MgHg2SeTe2 (Cm) by r²SCAN → volume 32.7 Å³ per atom
Y2Mg3SiGe (P-1) by r2SCAN+D3(BJ)-ATM → computed band gap 0.00 eV
B2 TiRu (Pm-3m), Ru-site Ni, 1 in every 16 substituted by r²SCAN → lattice constant a 3.062 Å, mean distance from the doped site to its 8 nearest neighbours 2.648 Å, change in volume per atom -0.474 %
intermetallic Hf3ZrMn2 (P4/mmm), neutral missing Hf atom (14-fold site), 24 atoms/cell by GGA-PBEsol → density of states within about 0.4 eV of the Fermi level 1.323 states/eV per atom, spin polarisation near the Fermi level -33.19 %, net spin moment of the cell 7.436 μB, largest spin moment on one atom 1.081 μB